r2SCAN ΔSCF on r2SCAN+rVV10 geometries gives a surface Si atom (bonded to 5 O; 2.0 Å below the adsorbate-free surface's top heavy atom) beside reacted SiHCl3 (split into Cl3Si (on O) and H (on Si)) on dehydrated amorphous SiO2 surface exposing strained silicon atoms and bearing 1.4 free OH groups per square nanometer (surface coverage 0.69 nm⁻²) (remark: its lab check passed, but had no case like this; one small patch, and a learned potential made the glass; the surface is metastable, as it has a lower form; other products may be lower) a binding energy Eb of the silicon 2p3/2 level with respect to the vacuum level of the surface without adsorbates (calibrated to one measured line) of 109.57 eV, a Si 2p3/2 binding energy shift relative to the substrate peak of 0.76 eV, a Si 2p3/2 initial-state shift vs. the substrate line of 0.96 eV and a relaxation contribution to the Si 2p3/2 chemical shift with respect to the substrate peak of -0.20 eV.
LAK on r2SCAN geometries gives an In atom (bonded to 4 O; to 5 O without the defect; 2.83 Å from the defect) at an O vacancy holding one H (charge +1; as H on metal; the missing O was bonded to 3 In and 1 Zn; nearest metals In at 1.8 Å, In at 2.5 Å, In at 2.8 Å, In at 2.9 Å and Zn at 3.0 Å) in low-density a-InGaZnO4 (ρ = 5.53 g/cm³) (remark: such values missed their lab check, which had only other elements; a learned potential made the glass; the sign means little, as η is near 1) a C_Q(¹¹⁵In) of -185 MHz.